First-principles data

transition-state theory on r²SCAN+rVV10 gives the reaction Mo(CO)6 → Mo(CO)5* + CO at a full inhibitor layer of ethanethiol (bound by EtSH + OH* → C2H5S* + H2O; 4.5 per nm²), less one molecule per cell, on non-crystalline Al2O3 with 7.2 surface OH groups per square nanometer (1.11 nm² periodic slab, gas held at 10 Pa) (remark: not checked against measurements; one patch of a glass that a learned potential made; the slab has a lower form; with estimated vibrations) a log10(A / s⁻¹) for the reaction from the adsorbed state at 250 °C of 11.6 and a base-10 logarithm of the unimolecular rate constant from the adsorbed state in s⁻¹ at 250 °C of 0.3.

optB88-vdW//rev-vdW-DF2 predicts that SiCl2 on Si/Rh(211) at an Si precoverage of 23.4 atoms/nm² (slab cell with a surface area of 1.07 nm²) (remark: the same calculation in rev-vdW-DF2 missed its lab check on clean surfaces; the surface itself rearranges; the layer rearranges into a lower form than its reference; an adsorbed state may be short-lived; the layer has a lower arrangement that the search missed) has a surface binding energy of the adsorbate, E_b (negative if bound) of -0.77 eV and a change in E_ads with respect to the pristine surface (positive = less strongly bound) of 2.94 eV.

HSE06-D3(BJ)//r²SCAN+rVV10 gives the ligand transfer Cl* + H(Me2amd) → Me2amd* + HCl (Me2amd = N,N'-dimethylacetamidinate), which hands Me2amd to a top Zn atom (originally bonded to 4 Cl) on exposed (100) plane of delta-phase ZnCl2 (1.82 nm² slab cell) (remark: not checked against measurements) an energy of adsorption before the reaction step (negative if bound) of -1.09 eV and an energy change of reaction at infinite separation of reactants and products, using the lowest-energy form of the surface found of 0.35 eV.

r²SCAN+rVV10 predicts that one He atom in amorphous silicon oxyfluoride (SiOF) whose F atomic fraction is 7% (represented by Si36F8O68) (solute at rest in its lowest-energy site in one amorphous cell, centred 3.16 Å from the nearest atom of the solute-free host, minimum solute–host separation r(He–O) = 3.16 Å) (remark: the glass is a bond-switching model) has a He Bader charge of -0.01 e, a greatest distance moved by any atom of the glass of 0.01 Å and a deformation energy of the glass of 0.00 eV.

RPBE on rescaled PBEsol geometries gives a foreign Cd atom on the (100) crystal face of Ni [No. 225] (stepped (9 -1 1) surface without reconstruction, 11.0 Å terraces, step edges parallel to [011] and decorated with Cd adatoms 7.3 Å apart) a local magnetic moment on Cd of 0.0 μ_B.

DFT (r2SCAN) gives an H atom (neighbours Zn at 1.67 Å (which has 4 O), In at 1.90 Å (5 O); nearest O at 2.37 and 2.50 Å) at interstitial H (charge -1; as H on metal; nearest metals Zn at 1.7 Å, In at 1.9 Å, Zn at 2.3 Å, Zn at 2.9 Å and Ga at 3.1 Å) in amorphous multicomponent oxide with In, Ga and Zn cations in a mole ratio of 1:1:2 (remark: such values missed their lab check, which had only other elements; a learned potential made the glass; usually not the lowest form at this charge; includes a lasting rearrangement of the glass) a ²H quadrupole coupling constant C_Q of 0.079 MHz and an EFG tensor asymmetry of 0.12.

scalar-relativistic r²SCAN gives a free pair of neutral sulfur and argon atoms (lowest electronic state found, interaction energy divided by the bare nuclear Coulomb repulsion) (remark: not checked against measurements) a screening function χ at an internuclear separation of 1 Å of 0.0198, a screening function χ at an internuclear separation of 1.1 Å of 0.0138, a screening function χ at an internuclear separation of 1.2 Å of 0.00951, a screening function χ at an internuclear separation of 1.3 Å of 0.00652, a screening function χ at an internuclear separation of 1.4 Å of 0.00447 and a screening function χ at an internuclear separation of 1.5 Å of 0.00308.

r²SCAN+rVV10 gives NH2/Si(110):H, with each top-layer Si bonded to a single H (coverage 0.80 per nm², reacted: NH3 (with H from the surface, on Si)) (remark: not checked against measurements; electrons probably enter the slab's conduction band, so it's sensitive to the cell and method; other products may be lower) a ΔE_ads, reactive, from the gas phase (exothermic < 0) of -1.66 eV.

PBE0-D3(BJ)//ωB97X-D3(BJ) predicts that gaseous Si(OH)3 (name: trihydroxosilicon) (remark: not checked against measurements) has an IP_vert of 8.28 eV, an adiabatic ionisation energy of 6.81 eV, a VEA of 0.55 eV, an adiabatic electron affinity E_ea of 1.20 eV and a VDE (anion) of 2.05 eV.

ωB97M-V//ωB97X-D3(BJ) gives gaseous SF⁺ (triplet, cation of: sulfur monofluoride) (remark: the singlet is spin-contaminated, so the true gap is probably about twice this) an E(singlet) − E(triplet) of 0.44 eV.

ωB97M-V//PBE0-D3(BJ) gives the gas-phase reaction Pd(iPr-fmd)2 → Pd(iPr-fmd) + iPr-fmd (iPr-fmd: N,N'-diisopropylformamidinato) (remark: not checked against measurements) a BDE at 298 K of 316.9 kJ mol⁻¹, a reaction free energy at 298 K and 1 bar of 245 kJ mol⁻¹, a reaction free energy at 500 K and 1 bar of 195 kJ mol⁻¹ and a reaction free energy at 700 K and 1 bar of 147 kJ mol⁻¹.

r²SCAN + Boltzmann transport with a constant mean free path predicts that Nb5Se4 [No. 87] (r2SCAN lattice parameters and atomic positions) (remark: this method missed its lab check) has an ordinary Hall effect (OHE) coefficient in a weak a-axis magnetic field at 295 K (negative for electrons) of -1.86 ×10⁻¹⁰ m³/C, a low-field ordinary R_H (295 K, H ∥ c) of -6.27 ×10⁻¹⁰ m³/C and a direction-averaged ordinary low-field Hall coefficient R_H at 295 K (negative for electrons) of -3.33 ×10⁻¹⁰ m³/C.

DFT (r2SCAN) predicts that a Ga atom (bonded to 5 O; to 6 O without the defect; 2.46 Å from the defect) at an O vacancy (charge +2; the missing O was bonded to 2 In and 2 Ga; nearest metals In at 2.1 Å, Ga at 2.4 Å, Ga at 2.5 Å, In at 2.5 Å and Ga at 3.6 Å) in amorphous In-Ga oxide (In:Ga = 1:2) (remark: such values missed their lab check; a learned potential made the glass) has a nuclear quadrupole coupling constant C_Q of ⁷¹Ga of 23.4 MHz and an EFG tensor asymmetry of 0.39.

r²SCAN+rVV10 predicts that tetragonal P42/nmc Hf0.5Zr0.5O2 with Ga substituting 6.25% of the cation sites and charge-compensating vacancies on 1.56% of the O sites (Hf15Zr15Ga2O63 SQS supercell, one configuration, matched to the polar phase's (001) plane at 0% biaxial strain, own lowest-energy orientation) (remark: the tetragonal cell is distorted, and is tetragonal only on average) has a density of 8.079 g/cm3 and an effective phonon frequency of the polar modes of 195 1/cm.

r²SCAN-D4//ωB97X-D3(BJ) predicts that the gas-phase dissociative ionization e⁻ + C2HF → C2F + H⁺ + 2 e⁻ (parent molecule: fluoroacetylene) has a thermodynamic threshold energy at 0 K of 19.10 eV.

r²SCAN+rVV10 + spin-orbit coupling gives Ga on Sn's site in free-standing monolayer SnS (puckered) (remark: such values missed their lab check) a (1+/1-) thermodynamic transition level above the valence band edge of 0.99 eV, a (1+/1-) thermodynamic transition level below the conduction band edge of 0.80 eV and an ε(+1/-1) vs. vacuum of -3.98 eV.

optB88-vdW//rev-vdW-DF2 predicts that the overall reaction MoCl4(g) + (4/3) NH3(g) = Mo(s) + (2/3) N2(g) + 4 HCl(g) (remark: this method missed its lab check, putting depositions too far uphill) has an E_elec(products) − E_elec(reactants) of 1.83 eV, a ΔG_rxn (200 °C, each gas at 1 bar) of 0.12 eV, a ΔG_rxn (300 °C, each gas at 1 bar) of -0.15 eV and a ΔG_rxn (400 °C, each gas at 1 bar) of -0.43 eV.

HSE06 on r²SCAN geometries gives a Zn atom (bonded to 4 O; 4.00 Å from the defect) at interstitial H (charge -1; as H on metal; nearest metals Zn at 1.6 Å, In at 2.0 Å, Zn at 3.2 Å, Zn at 3.3 Å and In at 3.7 Å) in amorphous InGaZnO4 of low density (5.53 g/cm³) (remark: such values missed their lab check; a learned potential made the glass; usually not the lowest form at this charge) a ⁶⁷Zn quadrupolar coupling constant C_Q of -10.7 MHz.

ωB97M-V//ωB97X-D3(BJ) predicts that dissociative electron attachment to gas-phase OsO2Cl2 yielding O⁻ and OsOCl2 (remark: not checked against measurements) has a thermodynamic threshold energy at 0 K of 3.01 eV.

ωB97M-V//r²SCAN+rVV10 gives the reaction C6H11* + H2 → C6H12 + H* at a full inhibitor layer of 3-hexyne (bound by hexyne + H* → C6H11*; 3.0 per nm²) on hydroxylated monoclinic ZrO2(-111), with 4.5 bridging OH per nm² (1.33 nm² cell) (remark: r2SCAN+rVV10 missed its lab check on layers' densities and losses; the reference surface relaxed to a lower form) a TS energy relative to separated reactants of 2.81 eV, a reaction energy from the separated reactants to the adsorbed products of -0.54 eV, a ΔE_rxn (separated reactants → separated products) of 0.22 eV and an energy required to desorb the gaseous product of 0.76 eV.

LDA on r²SCAN+rVV10 geometries predicts that a free-standing (01-11) film of 3 cation layers cut from hexagonal (P-3m1) La2O3 (indices based on a 3.9 × 3.9 × 6.1 Å unit cell, bare surfaces) (remark: not checked against measurements) has a surface energy γ (mean of both faces) of 0.9 J m⁻², an energy relative to the bulk hexagonal (P-3m1) phase of 499.2 meV per cation and an absolute electrostatic potential energy difference between the vacuum regions on either side of the slab of 0.00 eV.

r²SCAN+rVV10 predicts that Si(nPr)Cl3 adsorbed on Ru(0001), with a quarter layer of O in hcp hollows (2×2) (coverage 0.99 per nm², intact) (remark: at best metastable, as a reacted form is lower in r2SCAN+rVV10) has an adsorbate charge state from Bader charge analysis (net charge, electron gain negative) of 0.05 e and a change in surface work function due to the adsorbate of -0.70 eV.

r²SCAN+rVV10 predicts that a shorted MFM stack of CoAl(110)/o-Hf0.5Zr0.5O2(001) (Pca21)/CoAl(110) (8 cation planes thick, ordered alloy, CsCl-type CoAl strained to fit the film, abrupt single-domain model, polarization counted from cubic fluorite, planes counted from the interface that the polarization points away from) (remark: not checked against measurements; the electrode is strained by up to 6.9%) has a DOS at the Fermi level in cation layer 7 of 0.0036 per eV per cation and a DOS at the Fermi level in cation layer 8 of 0.061 per eV per cation.

r²SCAN on r²SCAN+rVV10 geometries predicts that the 180° domain wall on the (11-20) plane in wurtzite Zn0.750Mg0.250O (armchair IDB, one randomly generated alloy supercell, N = 240 sites) (remark: not checked against measurements) has a domain wall energy of 181 mJ/m² and a mean ΔE_DW,mig (flat wall, single step) of 118 mJ/m².